Computed values

compound  space group  system  theory  remark  result
Sb2SeSTe  P2/m, #10  -  PBE+D3(BJ)  -  ρ 5.909 g/cm³; mean nearest-neighbor separation 2.797 Å; unit-cell parameter a 7.028 Å; b lattice parameter 4.063 Å; unit cell dimension c 9.760 Å; lattice parameter β (conventional cell) 103.5 degrees
Sn2GeSSe5  -  In on the Sn site (InSn) (next to 2 S and 4 Se) in a sheet, 7.14% In  DFT-PBEsol  -  max. atomic spin moment m_s 0.066 μ_B
CdHgSTe  Pmm2, #25  -  DFT (r2SCAN)  -  computed gap between the highest occupied and lowest unoccupied levels 0.145 eV
PdNiSi2  Pmn21  -  DFT-PBEsol  -  cell volume per atom 13 Å³/atom
CoAl6  -  slab cut parallel to the (001) plane, about 13 Å thick, with Ga for the outermost Al  DFT (r2SCAN)  -  mean density of states in a window of roughly ±0.2 eV centred on E_F 0.432 states/eV per atom
β-BaZn2P2  -  Se on the P site (SeP), 1 in 10  DFT-PBEsol  -  mean density of states in a window of roughly ±0.4 eV centred on E_F 0.134 states/eV per atom
InGaN2  P3m1  Hg substituting for Ga, 1 in 9  DFT-PBEsol  -  unit-cell parameter a 3.381 Å; unit cell dimension c 5.522 Å; average nearest-neighbor distance at the 4-coordinate dopant site 2.282 Å; volumetric strain based on volume per atom 2.037 %
MnFePtGa(1 1 0) surface  F-43m, #216  4.2 Å film  DFT-PBE  -  WF 4.4 eV
2H-lanthanum(II) bromide  -  Sr on the La site (SrLa), 1 in 8  DFT-PBEsol  doubtful  mean density of states in a window of roughly ±0.4 eV centred on E_F 0.826 states/eV per atom
GaAlNP(11-20) surface  P3m1, #156  7.0 Å film  HSEsol  -  E_vac − E_VBM 5.7 eV
NbMoCo6  P-6m2  Pt substituting for Co (site 2 of 2), 1 in 18  DFT (r2SCAN)  -  unit-cell parameter a 5.123 Å; unit cell dimension c 4.157 Å; average nearest-neighbor distance at the 12-coordinate dopant site 2.601 Å
Ti3Co4Al5  Pm, #6  Hf on the Ti site (HfTi) (site 3 of 3), 1 in 6  DFT-PBEsol  -  mean density of states in a window of roughly ±0.4 eV centred on E_F 0.758 states/eV per atom